Computed values

formula	space group	case	theory	remark	formation energy [eV per atom]
gallium aluminum nitride GaAl2N3	Cm	50% unlike-species pairs, Cm ordering	PBE+D3	doubtful: it includes the strain energy of another functional's geometry	-1.09
sodium silver antimonide NaAg4Sb2	R-3m	-	PBE	-	-0.09
ordered Sc0.5Al0.5N	Cm	-	PBE	-	-1.44
barium zirconium lead oxide Ba2ZrPbO6	Fm-3m	-	optB88-vdW	doubtful: it includes the strain energy of another functional's geometry	-2.93
thallium silver titanium fluoride Tl2AgTiF6	Fm-3m	-	PBEsol	doubtful: the cells may be in different spin or electronic states, so their differences needn't come from the stated change	-2.21
HfZr3C4	C2/m	-	LDA	doubtful: it includes the strain energy of another functional's geometry	-0.98
CK6Se	P-6m2	-	PET-MAD-S 1.6 (machine-learned potential)	-	0.15
CoGe2Ni3Si2	Pm	-	PBEsol	doubtful: it includes the strain energy of another functional's geometry	-0.45
Co3Ge2Hf3Si	P-6	-	PBEsol	-	-0.75
niobium rhenium sulfide NbReS4	P-6m2	-	rev-vdW-DF2	-	-0.83
NbZr2CN2	P3m1	-	PET-OMat-S (machine-learned potential)	-	-1.35
ordered Ga0.8Al0.2Sb	I-4	-	WC	doubtful: it includes the strain energy of another functional's geometry	-0.13